First-principles data

gaseous CHBrI2, name: bromodiiodomethane by binary-encounter-Bethe (BEB) theory on Hartree-Fock orbitals with an ωB97M-V threshold (remark: not checked against measurements) -> 70 eV total electron ionisation (EI) cross-section 16.0 Å², 100 eV total electron ionisation (EI) cross-section 14.8 Å², 200 eV total electron ionisation (EI) cross-section 10.9 Å², 500 eV total electron ionisation (EI) cross-section 6.04 Å², 1000 eV total electron ionisation (EI) cross-section 3.58 Å²
the reaction Ru(EtCp)2* → Ru(cyclo[C(CHCH3)CHCHCHCH])(EtCp)* + H* on Ru(0001) by r2SCAN+rVV10//rev-vdW-DF2 (remark: the same calculation in rev-vdW-DF2 missed its lab check) -> energy barrier for the surface reaction from the adsorbed initial state 0.37 eV, apparent activation energy relative to the gas-phase reactant -1.46 eV
5-layer stack of WS2 in AbA CaC BcB CaC AcA stacking, sites lettered from the bottom, anions in capitals by r2SCAN+rVV10 (remark: not checked against measurements) -> CB edge position (0.53 of the way from the zone centre to K) vs. top vacuum level -4.085 eV, projected weight of the lowest-energy conduction band state on layer 1 from the bottom 4 %, projected weight of the lowest-energy conduction band state on layer 2 from the bottom 19 %, projected weight of the lowest-energy conduction band state on layer 3 from the bottom 39 %, projected weight of the lowest-energy conduction band state on layer 4 from the bottom 27 %, projected weight of the lowest-energy conduction band state on layer 5 from the bottom 10 %
free-standing 2H-MoS₂ monolayer with Mg at the Mo site by r2SCAN+rVV10 + spin-orbit coupling (remark: such values missed their lab check) -> transition level ε(1+/0) measured from the VBM -0.05 eV, transition level ε(1+/0) measured down from the CBM 1.78 eV, ε(+1/0) vs. vacuum -6.18 eV, transition level ε(0/1−) measured from the VBM 0.90 eV, transition level ε(0/1−) measured down from the CBM 0.83 eV, ε(0/-1) vs. vacuum -5.23 eV
supported cluster of 2 platinum atoms on bare β-Mo₂N(001), unreacted with the surface by r2SCAN+rVV10 (remark: this method missed its lab check; rests on an intact structure that is metastable against reacting with the surface; the slab's magnetism may be an artefact; the flat form may be barely stable, or a saddle) -> energy of the heaped or upright form less the flat-lying form 1.22 eV
O interstitial defect in a low-density amorphous InGaZnO₄ network (5.24 g cm⁻³), at a site where it rests at charge 0 as a peroxide ion, with O bonded to Ga at 1.91 Å, Ga at 1.95 Å, and O bonded to In at 2.17 Å by HSE06 (remark: a learned potential made the glass; not checked against measurements, and a related check on crystals missed; a single hole may be bound too weakly; one site in one model; a lower form of another sort isn't counted) -> effective Hubbard correlation energy U of the defect -0.69 eV
the aqueous conversion of [NiCl2(H2O)4]⁺ (octahedral, doublet) to [NiCl2(H2O)3]⁺ (square pyramidal, quartet), balanced by liquid water by LC-ωPBE-D3(BJ)/SMD//B3LYP-D4 with no outer waters (remark: not checked against measurements; spin-contaminated) -> ΔG⦵ at 25 °C 38.0 kJ/mol
FeSi-type RuSi (P213), interstitial Mo by r2SCAN with HSE06 band edges (remark: a lower state may be missing; a further charge may be stable; a charge may not be stable; this method missed its lab check) -> highest thermodynamically stable charge state 3 e
wurtzite Al₀.₇₅Sc₀.₂₅N carrying Si on the cation sublattice at 2.08% site occupancy and C on the anion sublattice at 2.08% site occupancy, stress-free, one quasi-random Al35Sc12SiCN47 cell, single domain by r²SCAN (remark: not checked against measurements) -> elastic constant C11 332 GPa, elastic constant C12 147 GPa, elastic constant C13 126 GPa, elastic constant C33 248 GPa, elastic constant C44 107 GPa
interstitial H near the interface of Si3N4 on the polar faces of GaN, 0.2 Å into the amorphous Si3N4 from interface 2, the N face, (000-1), of GaN against Si3N4, bonded to 1 N at charge +1, bonded to 1 N at charge -1 by TASK (remark: one site in one model; the H stays a proton, with its electrons on the stack's own atoms; its depth differs with its charge; the same calculation in HSE06 missed its lab check) -> ε(+1/-1) − E_VBM, GaN 2.63 eV
h-BN-like AlN with 33.3% Cr substitution on the cation sublattice, layers constrained to be planar, stress-free, one quasi-random Al32Cr16N48 cell by r2SCAN+rVV10 (remark: not checked against measurements; an electronic state is unsure) -> lattice constant a 3.350 Å, unit-cell parameter c 4.124 Å
orthorhombic Pbcn HfO₂, clamped to the polar phase's (011) plane at +1% biaxial strain, in its own lowest orientation by PBEsol (remark: not checked against measurements) -> short lattice constant of the pseudocubic cell 4.865 Å, length of the middle pseudocubic axis 5.281 Å, maximum pseudocubic lattice parameter 5.561 Å
a-InGaZnO (In:Ga:Zn = 2:1:2), O atom (bonded to 2 In, 1 Ga and 1 Zn at 1.91 to 2.30 Å), defect-free, quenched sample 3 by HSE06 on r2SCAN geometries (remark: such values missed their lab check; a learned potential made the glass) -> nuclear quadrupole coupling constant C_Q of ¹⁷O -1.99 MHz
sublimation 2 Pr(C2H12B2N)3(s) → Pr2B12C12H72N6(g) (C2H12B2N has SMILES [BH3-][N+]([BH3-])(C)C), chain structure, space group P21/c, 4 formula units per primitive cell by r2SCAN+rVV10//rev-vdW-DF2 (remark: the same calculation in rev-vdW-DF2 missed its lab check on differences between like compounds) -> static sublimation energy without vibrational contributions 187.6 kJ/mol, approximate solid-to-gas enthalpy change at 298 K (static energy change − 2RT) 182.6 kJ/mol
the aqueous half-reaction [MoO3(OH)]⁻ + H2O + H⁺ + e⁻ ⇌ [MoO(OH)4]⁻ by ωB97M-V/C-PCM//B3LYP-D4 with no outer waters (remark: the same calculation in ωB97M-V/SMD missed its lab check) -> standard redox potential (vs. SHE) 0.03 V
2H-WSe2 (P63/mmc), interstitial Mg by HSE06 -> nearest-neighbor Mg-Se distance (charge state +2) 2.59 Å, nearest-neighbor Mg-Se distance (charge state +1) 2.59 Å, nearest-neighbor Mg-Se distance (charge state 0) 2.59 Å
amorphous In-Ga oxide (In:Ga = 1:2), Ga atom (bonded to 4 O; to 5 O without the defect; 3.67 Å from the defect) at an O vacancy holding two H (charge +2; as one H on metal and a hydroxyl; the missing O was bonded to 4 Ga; nearest metals Ga at 1.8 Å, Ga at 2.0 Å, Ga at 2.2 Å, Ga at 2.2 Å and Ga at 3.3 Å) by r²SCAN (remark: not checked against measurements; a learned potential made the glass; without the cell's charged background, about 0.2 eV higher per unit of positive charge; with the core hole its sign may differ) -> Ga 1s binding energy shift without final-state effects, relative to the Ga average in the defect-free film 0.54 eV, initial-state gallium 1s core-electron binding energy minus that of the same atom without the defect 0.38 eV
hydroxylated alpha-phase Al₂O₃ (0001) with 15.3 × 10¹⁴ bridging OH groups per cm², I atom (bonded to Ti; accepting 2 H bonds from O; one of 4 alike) of intact adsorbed TiI4, coverage 0.73 per nm² by PBEsol ΔSCF on r2SCAN+rVV10 geometries (remark: its lab check passed, but had no case like this) -> EB(I 3d5/2) (adsorbate-free surface E_vac = 0, calibrated to one experimental line) 622.93 eV
H-terminated Si(111) except at the reaction site, reaction SiH3Cl(g) → SiH3* + Cl* (dissociative adsorption) at two neighbouring top atoms (bare Si and bare Si), 1.15 nm² cell by r2SCAN+rVV10 (remark: this method missed its lab check on barriers) -> surface reaction barrier from the adsorbed reactant, E_act 0.18 eV, TS energy vs. separated reactants -0.08 eV, backward reaction barrier 2.52 eV, overall barrier height, largest energy difference between any state and a later, higher one 0.18 eV
pristine Cu(111), pyridine adsorbed, 0.88 nm² cell by r2SCAN+rVV10 -> d_min(N_molecule–Cu_surface) 2.07 Å, net Bader charge of the adsorbed molecule 0.04 e
(0001)-oriented wurtzite AlN between short-circuited carbon-terminated TaC(111) electrodes, 8 cation planes thick, rock-salt TaC strained to fit the film, abrupt single-domain model, at the interface that the polarization points away from by r2SCAN+rVV10 (remark: not checked against measurements) -> interface distance d from the film's terminal cations to the electrode's first atomic layer 2.03 Å, rumpling of the electrode's first atomic plane 0.00 Å, QTAIM charge per unit area on the closer half of the electrode 2.25 e/nm², average net charge on the film's outermost nitrogen atoms from Bader analysis -1.98 e, largest outward offset of the film's N from its terminal cation layer 0.57 Å
gas-phase reaction HfCpCl3 + cyclo[OSiH2OSiH2] → Hf(OSiH2OSiH2(cyclo[CHCHCHCHCH]))Cl3, second reactant: a molecular model of a siloxane ring of two Si; surface modeled: silica by transition-state theory with Eckart tunneling on PW6B95-D3(BJ)//ωB97X-D3(BJ) (remark: not checked against measurements) -> log10 k_HPL at 100 °C (k in cm³/molecule/s) -25.1, log10 k_HPL at 200 °C (k in cm³/molecule/s) -23.1, log10 k_HPL at 300 °C (k in cm³/molecule/s) -21.7, log10 k_HPL at 400 °C (k in cm³/molecule/s) -20.7
interstitial O at the MoSi₂(110)/TaN(0001) coincidence interface (tetragonal MoSi₂, Ta-terminated WC-type TaN), one solute atom per 0.71 nm², matched at 4:9 surface cells, rotated by 0.1°, TaN strained by 2.8% and 2.5% by PBEsol (remark: the same calculation in r2SCAN missed its lab check; an idealized interface, with no sites tried inside the TaN; the conductor would break within itself first) -> change in Griffith work of interfacial separation per solute atom (Rice-Wang, negative if embrittling), solute on the TaN fracture surface -2.59 eV
4H-SiC (P63mc), N on C's site next to S on C's site, 4H polytype, charge +1, Cs symmetry by PBEsol at r2SCAN's lattice -> mean N–Si distance over 3 neighbors of the defect N atom in a 96-site cell with one k-point 1.861 Å
elementary step MoBr₂* + H* → MoBr* + HBr* on Mo(111) by harmonic transition-state theory on r2SCAN+rVV10//rev-vdW-DF2 (remark: the same calculation in rev-vdW-DF2 missed its lab check on barriers; probably too high; no saddle, and the path may rise further) -> log10 of the forward rate constant in s⁻¹ at 200 °C, per site at unit coverages -13.9, log10 of the forward rate constant in s⁻¹ at 300 °C, per site at unit coverages -9.0, log10 of the forward rate constant in s⁻¹ at 400 °C, per site at unit coverages -5.5, common logarithm of the rate constant of the back reaction in s⁻¹ per site, at 300 °C and unit coverages 13.1
Cu_n cluster (n = 3) on a clean wurtzite ZnO(101̄0) slab, unreacted with the surface by r2SCAN+rVV10 (remark: this method missed its lab check) -> energy of the heaped or upright form less the flat-lying form 0.70 eV
KNi₂In₉ (P6/mmm, #191), r2SCAN structure by HSE06 + Boltzmann transport with a constant mean free path (remark: not checked against measurements) -> transverse orbital magnetoresistance ratio averaged over three axes for field times mean free path of 100 T nm 3.2 %, transverse orbital magnetoresistance ratio averaged over three axes for field times mean free path of 1000 T nm 70 %, longitudinal orbital MR ratio [ρ(B) − ρ(0)]/ρ(0) at Bℓ = 100 T nm, three-axis mean 1.4 %, longitudinal orbital MR ratio [ρ(B) − ρ(0)]/ρ(0) at Bℓ = 1000 T nm, three-axis mean 22 %
Pca2₁ HfO₂ with Ba on 3.12% and Nb on 6.25% of the cation sites, stress-free, one quasi-random Hf29Nb2BaO64 cell by r2SCAN+rVV10 -> density ρ 10.109 g/cm3, effective polar optical phonon frequency 296 cm-1
gas-phase reaction HN(CH3)2 + SiH(NH2)3 → H2 + Si(NH2)3(N(CH3)2), second reactant: a molecular model of a hydride on nitride; surface modeled: silicon nitride by r2SCAN-D4//ωB97X-D3(BJ) (remark: not checked against measurements) -> enthalpic barrier at 298 K from infinitely separated reactants along the singlet reaction path 92.8 kJ/mol
•N≡Ga2Al center near the Si₃N₄ interface with polar Al₀.₂₅Ga₀.₇₅N surfaces, 0.8 Å into the Al0.25Ga0.75N from interface 2, the N face, (000-1), of Al0.25Ga0.75N against Si3N4, total charge 0, reaction: N• + H2 → N-H + H by r2SCAN + harmonic transition-state theory (remark: one path at one site in one model; the released atom ends up bonded, not free; more than one step, with one saddle converged; only H's modes are counted; no tunnelling; not checked against measurements) -> kf,H/kf,D at 125 °C 2.0, kf,H/kf,D at 400 °C 1.8, kH/kD for the reverse reaction at 125 °C 4.3, kH/kD for the reverse reaction at 400 °C 2.2
gas-phase dissociation BH(OtBu)⁺ → BH + OtBu⁺ (rearranged) by ωB97M-V//ωB97X-D3(BJ) (remark: not checked against measurements) -> 0 K dissociation energy 5.28 eV
gas-phase dissociative electron attachment e⁻ + Ru(allyl)I(CO) → Ru(allyl)I⁻ + CO by ωB97M-V//ωB97X-D3(BJ) (remark: not checked against measurements; far from the other functionals) -> thermochemical threshold at 0 K -0.13 eV